Calculated properties

| formula | functional | 300 K electronic band gap with lattice vibrations treated in r²SCAN [eV] |
|---|---|---|
| cubic perovskite RbMgH3 | HSE06's gap, shifted by Allen-Heine-Cardona theory (r2SCAN) and a learned potential's expansion (of a structure that only it relaxed) | 2.59 |